DFT results

GGA-PBE run on zinc-blende AlP in F-43m, neutral P vacancy, 32-atom cell finished: net magnetic moment of the simulation cell (spin only) = 0.999 μB, maximum local spin moment = 0.037 μB
GGA-PBEsol run on Cu₄O₃ in #141, neutral O self-interstitial (Oᵢ), 28-atom host supercell (remark: doubtful) finished: net magnetic moment of the simulation cell (spin only) = 2.21 μB
optB86b-vdW run on ScInAl2O6 in R3, Si substituting for Al (site 1 of 2), 12.5% Si (remark: doubtful) finished: net magnetic moment of the simulation cell (spin only) = 0.407 μB, maximum local spin moment = 0.104 μB
PW91 run on 4H-SiC, N incorporated on the C sublattice (N_C) (site 2 of 2), -1% (0001) epitaxial strain, dopant fraction 1/16 (remark: doubtful) finished: net magnetic moment of the simulation cell (spin only) = 0.179 μB, maximum local spin moment = 0.011 μB
GGA-PBEsol run on spinel CdCr2Se4 in Fd-3m, Ti substituting for Cr, 12.5% Ti (remark: doubtful: the moment doesn't fit the electron count, so bands are partly filled on this k-mesh) finished: net magnetic moment of the simulation cell (spin only) = 21.89 μB, maximum local spin moment = 3.005 μB
r2SCAN+D3(BJ) run on inverse spinel MgGa₂O₄ in #74, neutral vacancy on the Ga sublattice (V_Ga) (4-fold site), 28-atom host supercell finished: net magnetic moment of the simulation cell (spin only) = 3 μB, maximum local spin moment = 0.679 μB
LDA run on zinc blende CdTe, neutral vacancy on the Cd sublattice (V_Cd), 32-atom host supercell (remark: doubtful: the moment doesn't fit the electron count, so bands are partly filled on this k-mesh) finished: net magnetic moment of the simulation cell (spin only) = 0.839 μB, maximum local spin moment = 0.104 μB
GGA-PBE run on Li₂TaNbO₆ in #146, neutral H at an interstitial site (Hᵢ), 40-atom host supercell (remark: doubtful) finished: net magnetic moment of the simulation cell (spin only) = 0.323 μB, maximum local spin moment = 0.099 μB
GGA-PBEsol run on BaSrNiWO₆ in #216, Rb incorporated on the Ba sublattice (Rb_Ba), 1/4 substitution finished: net magnetic moment of the simulation cell (spin only) = 6.997 μB, maximum local spin moment = 1.397 μB
PW91 run on Li4AgCl5 in I4/mmm, Se substituting for Cl (next to 1 Ag and 5 Li), 10% Se finished: net magnetic moment of the simulation cell (spin only) = 0.933 μB, maximum local spin moment = 0.434 μB
GGA-PBE run on CoZnO₃ in #148, neutral antisite Co on the Zn sublattice (Co_Zn), 40-atom host supercell finished: net magnetic moment of the simulation cell (spin only) = 10.92 μB, maximum local spin moment = 2.594 μB
GGA-PBEsol run on Lu₂CdS₄ thiospinel, neutral vacancy on the Lu sublattice (V_Lu), 28-atom host supercell (remark: doubtful: the moment doesn't fit the electron count, so bands are partly filled on this k-mesh) finished: net magnetic moment of the simulation cell (spin only) = 2.15 μB, maximum local spin moment = 0.422 μB
GGA-PBE run on Ge₃N₄ in #159, C incorporated on the N sublattice (C_N) (site 3 of 4), 1/16 substitution finished: net magnetic moment of the simulation cell (spin only) = 0.999 μB, maximum local spin moment = 0.383 μB
GGA-PBE run on Li16Nb2N8O in R-3, neutral F interstitial, 27-atom cell finished: net magnetic moment of the simulation cell (spin only) = 1 μB, maximum local spin moment = 0.104 μB
vdW-DF-cx run on HfSn₂S₅Se in #156, neutral Hf self-interstitial (Hfᵢ), 36-atom host supercell (remark: doubtful) finished: net magnetic moment of the simulation cell (spin only) = 0.337 μB, maximum local spin moment = 0.051 μB
GGA-PBEsol run on CdZn₃O₄ in #156, neutral vacancy on the Zn sublattice (V_Zn) (site 1 of 3), 32-atom host supercell finished: net magnetic moment of the simulation cell (spin only) = 0.000 μB, maximum local spin moment = 0.000 μB